formula & symmetry & functional & calculated monolayer E$_{g}$,dir − E$_{g}$ [eV] & monolayer ionization potential [eV] & vacuum level difference across the freestanding monolayer [eV] & calculated bulk-to-monolayer band-gap widening [eV] & net sheet magnetisation of a free-standing layer [μB per nm²] \\
\hline
InCl & P4/nmm & r²SCAN & 0.04 & 5.56 & 0.00 & 1.20 & 0 \\
LiHS·H2O & Pmn21 & optB86b-vdW & 0.00 & 6.13 & 0.00 & 0.03 & 0 \\
BeHF & C2/m & r2SCAN+rVV10 & 0.03 & 7.57 & 0.00 & 0.35 & 0 \\
Si$_{2}$O$_{3}$ClF & P1 & r2SCAN+rVV10 & 0.00 & 8.94 & 0.48 & 0.50 & 0 \\